r2SCAN+rVV10 run on Ge(111), with one H on each top Ge atom, etch step (*Ge)GeHCl2 → *GeCl + GeHCl(g) (GeHCl leaving), 1.25 nm² cell finished: Δμ per cell along the outward normal (final minus initial surface, any gaseous product removed) = 0.09 e Å
r2SCAN+rVV10 run on α-cristobalite SiO2(101) with 4.9 single silanols per nm², reaction O-AlEt2* + N2O → O-AlEt(OEt)* + N2 (oxidant's insertion; following O-H* + AlEt3 → O-AlEt2* + C2H6; the grafted Al is bonded to one O and one OH of the surface), 1.63 nm² cell finished: Δμz per cell (z outward, surface after the step minus surface before, any gaseous product removed) = 0.12 e Å
r2SCAN+rVV10 run on (110) surface of silicon with every outermost atom terminated by a single hydrogen atom, etch step (*Si)(*SiH)2SiF + H2O2(g) → (*Si)(*SiH)SiF(OH) + *SiH(OH) (H2O2 breaking the Si-Si chain bond), 1.25 nm² cell finished: Δμ per cell along the outward normal (final minus initial surface, any gaseous product removed) = 0.15 e Å
r2SCAN+rVV10 run on otherwise pristine AlN(11-20) surface, reaction NH3(g) + C2H5* → NH2* + C2H6(g) (exchange with a surface group; the molecule's H atom bonds to the surface group's C atom, and the rest of the molecule stays on the surface) at a surface Al atom, a neighbouring N bears H, 1.07 nm² cell finished: outward dipole change Δμ per cell (TS − initial surface) = 0.39 e Å, Δμz per cell (z outward, surface after the step minus surface before, any gaseous product removed) = 0.16 e Å